DFT results

compound	symmetry	system	theory	remark	result
the reaction acac* + CH3OH* → Hacac* + CH3O* on Ru(10-15)	-	Hacac: acetylacetone (enol), acac: acetylacetonate	harmonic transition-state theory on RPBE//rev-vdW-DF2	a lower minimum lies just before the saddle	log10 of the site-normalized forward rate constant in s⁻¹ at unit coverages, 200 °C 8.4; log10 of the site-normalized forward rate constant in s⁻¹ at unit coverages, 300 °C 9.1; log10 of the site-normalized forward rate constant in s⁻¹ at unit coverages, 400 °C 9.5
HfO2 (amorphous, 6.7 surface F per nm²)	-	reaction F* + RuO4 → RuO4F* (bound by one of its O in the place of that F), cell footprint 1.19 nm², gas pressure set to 10 Pa	transition-state theory on optB88-vdW//r²SCAN+rVV10	r2SCAN+rVV10 missed its lab check on sticking probabilities; one patch of a glass that a learned potential made; the slab has a lower form	Arrhenius activation energy referenced to the adsorbed state at 250 °C 1.67 eV; log10 of the first-order rate constant for reaction of the adsorbed species, in s⁻¹, at 250 °C -4.4; log10 of the back-reaction rate constant in s⁻¹ at 250 °C 10.2; log10(r_fwd / s⁻¹) per site at 250 °C, reverse reaction neglected -7.8
gas-phase EI fragmentation PdOBr + e⁻ → [PdBr]⁺ + O + 2e⁻	-	-	CCSD(T)//ωB97X-D3(BJ)	not checked against measurements	thermodynamic threshold energy at 0 K 11.81 eV
non-crystalline SiO2 with 4.1 surface OH groups per square nanometer	-	tetrakis(dimethylamido)hafnium adsorbed on a full inhibitor layer of pivalic acid (bound by tBuCOOH + OH* → C5H9O2* + H2O; 2.8 per nm²), less one molecule per cell,, cell footprint 1.45 nm², gas pressure set to 10 Pa	transition-state theory on HSE06-D3(BJ)//r²SCAN+rVV10	not checked against measurements; one patch of a glass that a learned potential made; the slab has a lower form; with estimated vibrations	log10(θ) at adsorption-desorption equilibrium for the intact molecule, 250 °C, reactions ignored -6.4
gas-phase dissociative ionization e⁻ + Si(nPr)F2 → SiF2⁺ + nPr + 2 e⁻	-	-	PBE0-D3(BJ)//ωB97X-D3(BJ)	not checked against measurements	thermodynamic threshold energy at 0 K 12.38 eV
polar orthorhombic (Pca21) ZrO2	-	-3% biaxial strain in the (011) plane of the film	r²SCAN+rVV10	not checked against measurements	cell parameter a 5.113 Å; b-axis lattice constant 5.075 Å; c 5.071 Å
gas-phase dissociative electron attachment e⁻ + GaH2(OSiMe3) → GaH(OSiMe3)⁻ + H	-	-	r²SCAN-D4//ωB97X-D3(BJ)	not checked against measurements	thermodynamic threshold energy at 0 K 1.63 eV
O_i in a-InGaZnO4	-	at a site where it rests at charge 0 as a peroxide ion, with O bonded to Ga at 1.91 Å, Ga at 2.08 Å, and O bonded to Zn at 2.00 Å, In at 2.17 Å, Fermi level at the conduction band minimum, against ½O2	DD-PBE0	a learned potential made the glass; not checked against measurements, and a related check on crystals missed; one site in one model; includes a lasting rearrangement of the glass	ΔE_f (charge -2) -1.78 eV
ligand-exchange equilibrium [Cd(H2O)7]²⁺ + C2H3N3 ⇌ [Cd(C2H3N3)(H2O)5]²⁺ + 2 H2O in water	-	ligand, in any protonation state: 1,2,4-triazole	ωB97M-V/SMD//B3LYP-D4 with 12 explicit outer waters plus a DLPNO-CCSD(T) correction found without them	the same calculation in ωB97M-V/SMD missed its lab check; the method's mean absolute error on like measurements is 2.3 log units	log10 K_assoc at T = 25 °C 4.7
CoSi2	Fm-3m	randomly placed Ge atoms on Si sites, 12.1 per 100 lattice sites, or 18% of the Si sites, atoms at rest, averaged over directions	LDA + Kubo-Greenwood on PBEsol geometries	not checked against measurements; the extrapolation to zero broadening is over 20% unsure; may be somewhat high, as the method gives the perfect crystal a resistivity too	residual electrical resistivity 2.6 uOhm cm; residual electrical resistivity normalized by defect concentration 0.22 μΩ cm per % of sites
the gas-phase reaction Mn(MeCp)(CO)3 + H2O → Mn(OH)(CO)3 + MeCpH	-	-	ωB97M(2)//PBE0-D3(BJ)	not checked against measurements; far from the other functionals	298 K reaction enthalpy 272.0 kJ mol⁻¹
x = 1.5 composition of a-SiOₓ modeled by Si44O66	-	reaction Si-Si + HF → Si-F + H-Si of one molecule with one Si-Si bond, at one 2.37 Å bond picked for a low product, with the attacked Si bonded to 3 O and 1 Si, and the leaving Si to 2 O and 2 Si at angles of 99°, 109° and 117° to the bond, in the product	r²SCAN+rVV10	the glass is a bond-switching model	distance between the attacked and leaving Si atoms 3.83 Å; distance of the molecule's fluorine atom from the attacked silicon atom 1.58 Å; distance between the attacking molecule's fluorine and the transferring hydrogen 4.07 Å; distance of the transferred hydrogen atom from the leaving silicon atom 1.49 Å
the gas-phase dissociative ionization e⁻ + Mo(MeCp)2 → Mo(MeCp) + MeCp⁺ + 2 e⁻	-	-	PBE0-D3(BJ)//ωB97X-D3(BJ)	not checked against measurements; a ground state's spin is unsure	thermodynamic threshold energy at 0 K 13.26 eV
the gas-phase dissociation GeH2(iPr)⁺ → GeH(iPr) + H⁺	-	-	ωB97M-V//ωB97X-D3(BJ)	not checked against measurements	dissociation energy at 0 K 8.78 eV
Co	Fm-3m, #225	free-standing (111) slab, 0.2 nm thick,, conduction along [10-1] at 300 K, thickness of 1 atomic plane	r²SCAN on rescaled PBEsol geometries	not checked against measurements	ballistic conductance normalised to width 5.88 G₀/nm; ballistic conductance per unit cross-sectional area 2.25 ×10¹⁵ S/m²; ratio of ballistic conductance per cross-sectional area to that of the bulk 1.73; σ/σ_bulk (same constant τ) 1.75; G↑/(G↑ + G↓) in the ballistic limit (↑ = majority spin) 30 %
non-crystalline Al2O3 with 7.2 surface OH groups per square nanometer	-	inhibitor layer of butyl(dimethylamino)dimethylsilane (bound by SiMe2(nBu)(NMe2) + H* → SiC6H15* + C2H7N), 1.11 nm² periodic slab model	r²SCAN+rVV10	this method missed its lab check on layers' densities and losses; one patch of a glass that a learned potential made; the slab has a lower form	reaction energy per newly adsorbed molecule as the surface density rises from 0 to 0.9 molecules/nm² -1.36 eV; reaction energy per newly adsorbed molecule as the surface density rises from 0.9 to 1.8 molecules/nm² -1.31 eV; reaction energy per newly adsorbed molecule as the surface density rises from 1.8 to 2.7 molecules/nm² -0.94 eV; reaction energy per newly adsorbed molecule as the surface density rises from 2.7 to 3.6 molecules/nm² -0.20 eV
pristine (0001) facet of β-phase Si3N4	-	C atom (in C3H8N; bonded to 2 H, N and C) of the adsorbed product of the step Hf(NEtMe)4 → Hf(NEtMe)3* + NEtMe*, coverage = 0.67/nm2	HSE06 ΔSCF on r²SCAN+rVV10 geometries	its lab check passed, but had no case like this; the surface is metastable, as it has a lower form; the product may have lower forms	C 1s XPS binding energy referred to the vacuum level of the surface before adsorption and calibrated to a single measured peak 290.87 eV
amorphous LaAlO3	-	reaction La-O + NH3 → La-NH2 + H-O of one molecule with one La-O bond, at one 2.28 Å bond picked for a low transition state, with the attacked La bonded to 6 O, and the leaving O to 3 La at angles of 103° and 114° to the bond	PBE0-D3(BJ) on r²SCAN+rVV10 geometries	the same calculation in r2SCAN+rVV10 missed its lab check on reaction energies; a learned potential made the glass; other bonds change too; the search is unsure in glasses with a metal; the attacked bond doesn't fully break	reaction energy relative to the gas-phase molecule and the pristine glass (negative = exothermic) -0.62 eV
Si0.5Ge0.5(100), with OH on each dimer's Si and H on its Ge, on alternate sides of the row	-	reaction OH* + BuSH → SBu* + H2O (BuSH = butanethiol), cell footprint 1.22 nm², gas pressure set to 10 Pa	transition-state theory on ωB97M-V//r²SCAN+rVV10	not checked against measurements; one random arrangement of the alloy; with estimated vibrations	−k_B d ln k_des/d(1/T) of the gaseous product at 250 °C 0.45 eV; lg(k_des/s⁻¹) for gaseous product desorption, T = 250 °C 12.2
the aqueous cleavage of the Y-O bond of YCl2(H2O)-OY(OH)2(H2O) (a cluster model of Y2O3) by HF	-	3 further explicit waters, etchant at 1 mol/L, a path on which the metal first binds the new group	LC-ωPBE-D3(BJ)/SMD//B3LYP-D4	this method missed its lab check; includes the metal's uptake of water; the metal may hold too few waters; forms with a further bridge, which can be much lower, were left out	Gibbs energy change ΔG for forming the prereaction complex from the separated reactants at 25 °C -109.5 kJ mol⁻¹; activation free energy from the separated reactants to the first transition state (Y–F bond formation) at 25 °C -86.4 kJ mol⁻¹; free-energy difference at 25 °C (first intermediate, with the bond intact and a non-water entering group attached to the metal, minus separated reactants) -126.5 kJ mol⁻¹; free energy of the second transition state (2 hydrogen transfers) with respect to the isolated reactants at 25 °C -91.7 kJ mol⁻¹; ΔG(separated reactants → Int2) at 25 °C, with the bond still intact and a new ligand other than water on the metal -88.6 kJ mol⁻¹; Gibbs energy ΔG of the Y–O bond-breaking transition state TS3 at 25 °C referenced to infinitely separated reactants -85.3 kJ mol⁻¹
the aqueous cleavage of the Si-O bond of Si(OSiH3)F2-OSiH3 (a cluster model of SiO2) by HCl	-	3 further explicit waters, etchant at 1 mol/L, its parts already together, associative path	PBE0-D3(BJ)/SMD//B3LYP-D4	this method missed its lab check; the change with temperature is unreliable	log10(k_Eyring/s⁻¹) per bond at 80 °C with 1 mol/L pre-associated etchant -4.0
H/Si(001)-(2×1), H-covered everywhere but the reaction site	-	reaction SiH2Cl2(g) → SiH2Cl* + Cl* (dissociative adsorption; SiH2Cl goes to the C atom and Cl to the Si atom) at the two atoms of one dimer (bare Si and bare C), 2.36 nm² simulation cell	transition-state theory on r²SCAN+rVV10	this method missed its lab check on barriers	log10(rate/s⁻¹) per free site from the gas at 1 Torr, 400 °C 3.2; log10(rate/s⁻¹) per free site from the gas at 1 Torr, 600 °C 2.8; log10(rate/s⁻¹) per free site from the gas at 1 Torr, 800 °C 2.7; log10(rate/s⁻¹) per free site from the gas at 1 Torr, 1000 °C 2.6; log k (base 10, s⁻¹) referenced to the adsorbed state, T = 400 °C 11.4; log k (base 10, s⁻¹) referenced to the adsorbed state, T = 600 °C 11.5
aqueous reaction with reactants H2O and SiH(GeH3)(SiH3)2 and products SiH(OH)(SiH3)2 and GeH4	-	1 mol dm⁻³ in pure water, undissociated forms, no explicit solvent	ωB97M-V/C-PCM//B3LYP-D4	checked against only a few measurements	Gibbs free energy of reaction at 25 °C -49.6 kJ mol⁻¹
AbA BcB CaC van der Waals homostructure of 3 MoS2 layers	-	anions in capital letters, lowest plane first, electric field D/ε0 applied along the stacking axis, positive bottom to top, atoms not allowed to move	HSE06 on r²SCAN+rVV10 geometries	not checked against measurements	out-of-plane electronic polarizability per unit area divided by ε_0 (slope of potential step vs. field) 15.21 Å
GaAs (F-43m) with B on 6.25% of the Ga sites (1.4×10²¹ cm⁻³)	-	periodic array of neutral dopants, at the undoped r2SCAN lattice	r²SCAN	not checked against measurements	calculated shift in band-gap energy when only the dopants' lattice strain is included 0.231 eV
sub-stoichiometric tetragonal ZrO2 (P42/nmc) with 1.56% uncompensated vacancies on O sites	-	coherent with the polar phase's (111) plane at 0% biaxial strain, in its own energetically preferred orientation, Zr32O63 simulation cell	r²SCAN+rVV10	not checked against measurements	orientationally averaged ε_∞ 5.30
a-In–Ga–Zn–O with cation ratio In:Ga:Zn = 4:1:1	-	In atom (neighbours O at 2.05, 2.06, 2.06 and 2.32 Å; H at 2.35 Å; nearest metal Ga at 3.15 Å; 2.35 Å from the defect) at an O vacancy holding one H (charge 0; as H on metal; the missing O was bonded to 3 In and 1 Ga; nearest metals In at 2.1 Å, In at 2.4 Å, Ga at 2.6 Å, In at 3.0 Å and In at 3.0 Å)	HSE06 on r²SCAN geometries	a learned potential made the glass; this form is never the stable one in HSE06	s-orbital spin population in the atom's PAW sphere 0.014 electrons; p-electron spin moment of the atom within its PAW sphere 0.029 electrons; local d spin magnetization in the PAW sphere 0.014 electrons
gas-phase dissociative electron attachment e⁻ + Zr(MeCp)Me(OMe) → ZrMe(OMe) + MeCp⁻	-	-	PBE0-D3(BJ)//ωB97X-D3(BJ)	not checked against measurements; a ground state's spin is unsure	thermodynamic threshold energy at 0 K 2.98 eV
free pair of neutral silicon and nickel atoms	-	most stable electronic state found within the spin-unrestricted approach	scalar-relativistic MP2	unlike r2SCAN's	N_α − N_β at R = 0.6 Å 0.00; N_α − N_β at R = 1.3 Å 0.00
free pair of neutral silver and rhenium atoms	-	lowest electronic state found, relative to the separated-atom limit	scalar-relativistic LDA	not checked against measurements	V(r = 0.9 Å) 411.7 eV; V(r = 1 Å) 250.8 eV
bare Mo(110) slab	-	reaction Hhfac → C5HF6O2* + H* (by C-H scission; Hhfac = hexafluoroacetylacetone (enol)), 1.12 nm² periodic slab model	rev-vdW-DF2//r²SCAN+rVV10	r2SCAN+rVV10 missed its lab check on barriers	energy barrier with respect to the adsorbed state 0.63 eV; transition-state level, with the zero of energy at the separated reactants -2.51 eV
bare (001) surface of C54-TiSi2	-	C atom (bonded to H and 2 C; one of 2 alike) of intact adsorbed HfCp(NMe2)3, coverage = 0.64/nm2	PBEsol ΔSCF on r²SCAN+rVV10 geometries	not checked against measurements; the thin slab distorts; the surface is metastable, as it has a lower form; partly dissociated, with a bond stretched by over 18%	core-level C 1s binding-energy shift (relative to C bonded to H, 2 C and Hf in gaseous HfCp(NMe2)3, after adding the adsorbate-free surface's work function) -1.84 eV